When orthorhombic BaNb2O6 (Pbam, no. 55) is calculated with Boltzmann equation in the hybrid HSE06, the fractional contribution of the wave-like channel to κph at room temperature (BTE, HSE06 force constants) is 21.32 %, the anisotropy factor κ_lat(max)/κ_lat(min) at room temperature from the BTE with the HSE06 hybrid functional is 4.07, the HSE06-BTE phonon thermal conductivity at room temperature, minimised over all directions is 1.55 W/m·K, the mean relative phonon linewidth at room temperature (BTE, HSE06) is 4.48 %, the mean phonon thermal conductivity at room temperature from Boltzmann transport with the HSE06 hybrid functional is 3.19 W/m·K and the directionally averaged HSE06 κL at room temperature with 20 nm grains is 2.58 W/m·K.
When cubic Zn4TeSe3 (P-43m, no. 215) is calculated with DD-r2SCANH with spin-orbit coupling, the DD-r2SCANH minimum direct gap minus fundamental gap is 0.00 eV.
We ran the Boltzmann equation for a metal (on r2SCAN's electron-phonon coupling, with PBEsol's spin-orbit correction) on orthorhombic Ca2YAu3 (Cmcm, no. 63) (spin-orbit: if heavy) and found that its ρph(300 K) is 23.83 μΩ cm, its electrical resistivity due to phonon scattering at room temperature in the direction of highest conductivity (r²SCAN plus any spin-orbit coupling correction) is 17.26 μΩ cm, its maximum-to-minimum directional resistivity ratio from r2SCAN with any spin-orbit coupling correction is 3.51, its electron mean free path λ at room temperature (r2SCAN, with any SOC correction) is 10.6 nm, its electron transport relaxation time τtr at room temperature (Drude model, r2SCAN, incl. any SOC correction) is 17.0 fs and its electrical resistivity of a square nanowire 8 nm wide at room temperature (r2SCAN, with any SOC correction) is 29.3 μΩ cm.
When La2TeS2 (P-3m1) (temperature: 300, mass of: Te, mass: 79.0) is calculated with Boltzmann equation in r2SCAN+rVV10, with Te's mass set to 79, the orientation-averaged phonon thermal conductivity at room temperature from the Boltzmann transport equation using r²SCAN and a modified mass for one element is 4.84 W/m·K, the lattice thermal conductivity along the most conductive direction at room temperature (BTE, r2SCAN, atomic mass of one element changed) is 4.88 W/m·K, the lattice thermal conductivity along the least conductive direction at room temperature (BTE, r2SCAN, one element's atomic mass modified) is 4.76 W/m·K, the lattice thermal conductivity anisotropy κ_max/κ_min at room temperature with one element's mass changed (BTE, r2SCAN) is 1.03, the orientationally averaged lattice thermal conductivity κl at room temperature with monoisotopic elements and mass substitution on one species (Peierls–Boltzmann equation, r2SCAN) is 4.87 W/m·K and the mean phonon Γ/ω at room temperature (r2SCAN BTE, atomic mass of one species altered) is 1.30 %.
We ran r2SCAN+rVV10 on monoclinic HfSnO4 (P2/c, no. 13) and found that its bulk modulus B is 199 GPa.
When orthorhombic Ti4BN2 (Cmcm, no. 63) is calculated with DFT (r2SCAN), the ρ is 4.98 g/cm^3, the energy relative to competing phases is 26 meV per atom, the cohesive energy of the solid is 6.36 eV per atom and the DOS at the Fermi level is 0.35 per eV per atom.
When monoclinic Ti3Ni4P4 (Pm, no. 6) is calculated with DFT (r2SCAN) (remark: only rough, in a semimetal), the intermediate principal plasma energy normalized to the largest is 0.86.
When tetragonal Cr8Tc (I4/mmm, no. 139) is calculated with DFT (r2SCAN), the volume per atom is 12.9 Å³/atom.
We ran DFT (r2SCAN) on Mg2GeO4 (Fd-3m) and found that its largest principal value of the r2SCAN BTE lattice thermal conductivity tensor at room temperature is 34.25 W/m·K.
We ran perturbation theory (r2SCAN) on tetragonal Cd5OS4 (I-4m2, no. 119) and found that its electronic dielectric constant supplied to AMSET is 5.7.
When tetragonal Hf4NiP (I422, no. 97) is calculated with DFT (r2SCAN), the net transport spin polarization along the majority-spin direction is 0.00 %, the minimum plasma energy ħω_p over all directions is 2.66 eV, the highest Drude plasma frequency along any direction is 3.12 eV, the resistivity–MFP product is 16.1 10⁻¹⁶ Ω m², the ρλ along the best axis is 14.7 10⁻¹⁶ Ω m² and the resistivity × electron MFP, worst axis is 16.8 10⁻¹⁶ Ω m².
When MnGa2S4 (I-4) (temperature: 300) is calculated with hybrid DFT (HSE06), the relative contribution of four-phonon processes to the scattering of heat-carrying modes at room temperature, from the Boltzmann transport equation with HSE06 is 9.7 % and the HSE06 BTE mean free path Λ50 at 50% thermal conductivity accumulation at room temperature is 126.8 nm.
We ran DFT (r2SCAN) on hexagonal YRh3 (P63/mmc, no. 194) and found that its bulk modulus B is 181 GPa.
We ran r2SCAN+rVV10 on orthorhombic Cu2GeTe2S (Imm2, no. 44) and found that its bulk modulus B is 65 GPa.
When chalcopyrite BeSiAs2 is calculated with strained cells' stresses (r2SCAN), the longitudinal modulus used as AMSET input is 169 GPa.
We ran hybrid DFT (HSE06) on MgZrO3 (R3c) (temperature: 300) and found that its highest principal lattice thermal conductivity at room temperature from the Peierls–Boltzmann equation with the HSE06 hybrid functional is 11.13 W/m·K, its isotropic average of κl at room temperature in the absence of isotopic disorder (HSE06 Boltzmann transport calculation) is 10.44 W/m·K, its relative contribution of four-phonon processes to the scattering of heat-carrying modes at room temperature, from the Boltzmann transport equation with HSE06 is 3.5 %, its HSE06 BTE mean free path Λ50 at 50% thermal conductivity accumulation at room temperature is 47.2 nm, its HSE06 lattice thermal conductivity in the a direction at room temperature from the phonon BTE is 9.88 W/m·K and its HSE06 phonon thermal conductivity in the b direction at room temperature from Boltzmann transport theory is 9.88 W/m·K.
When In6IrO12 (R-3) is calculated with Boltzmann equation in r2SCAN, the proportion of κL due to wave-like phonon tunnelling at room temperature (Boltzmann equation, r2SCAN) is 14.14 % and the average phonon broadening relative to mode frequency at room temperature from the BTE with the r2SCAN functional is 3.12 %.
When Hf3ZrC4 (Pm-3m) is calculated with Ziman's formula (on r2SCAN's electron-phonon coupling, with PBEsol's spin-orbit correction), the phonon-limited TCR at room temperature (r2SCAN, including any SOC correction) is 0.509 % per K.
We ran rev-vdW-DF2 on orthorhombic ZrGeTe4 (Cmc21, no. 36) and found that its net magnetic moment μ is 0.00 μB per atom.
When Sc3GeTe2 (Fddd) is calculated with DFT (r2SCAN), the volume per atom is 24.1 Å³/atom.
When hollandite-type KMn6O12 (I4/m, no. 87) is calculated with r2SCAN+U, the frequency of the lowest-lying optic mode at the zone centre is 70 cm⁻¹.
We ran strained cells' stresses (r2SCAN) on CuIn3P2S2 (Fmm2) (temperature: 600, bands: hse06, carriers: electrons, doping: 19) and found that its longitudinal modulus used as AMSET input is 108 GPa.
When triclinic CuV2O6 (P-1, no. 2) is calculated with r2SCAN+U, the ρ is 3.92 g/cm^3.
When trigonal Nd3Bi2Se (P-3m1, no. 164) is calculated with r2SCAN+rVV10, the bulk modulus B is 64 GPa.
We ran r2SCAN+rVV10 on tetragonal Ho2Mg (I4/mmm, no. 139) and found that its intermediate principal plasma energy normalized to the largest is 1, its fraction of incident solar radiation absorbed by a flat surface is 42 %, its visible light transmission (VLT) at 10 nm film thickness is 24 %, its quasi-static Q_LSPR (−ε1/ε2) at 633 nm is 0.00, its R(633 nm) is 51 % and its variation of reflectance R with polarisation at 633 nm is 4 points.
We ran r2SCAN+rVV10 on trigonal GeTe2 (P-3m1, no. 164) and found that its ρ is 6.67 g/cm^3, its energy relative to competing phases is 97 meV per atom, its cohesive energy of the solid is 2.95 eV per atom and its DOS at the Fermi level is 0.50 per eV per atom.
We ran DFT (r2SCAN) on orthorhombic Y2HfN2 (Immm, no. 71) and found that its bulk modulus B is 134 GPa.
When a trigonal FeIn2S4(0001) slab (P-3m1, no. 164) is calculated with r2SCAN+rVV10, the VBM depth below vacuum is 4.83 eV.
We ran hybrid DFT (HSE06) on wurtsalt ZnZrN2 (P3m1, no. 156) and found that its highest principal lattice thermal conductivity at room temperature from the Peierls–Boltzmann equation with the HSE06 hybrid functional is 9.47 W/m·K and its relative increase in HSE06 κph at room temperature with all elements monoisotopic is 2.41 %.
When rhombohedral LaAlO3 is calculated with r2SCAN0, the net magnetic moment μ is 0.00 μB per atom.
When cubic KMgBO3 (P213, no. 198) is calculated with r2SCAN's bands fitted to HSE06's (with spin-orbit coupling), the HSE06+SOC band gap of the bands used is 6.23 eV.
When CoNiSi (Pnma) is calculated with DFT (r2SCAN), the formation energy from the elements is -0.42 eV per atom.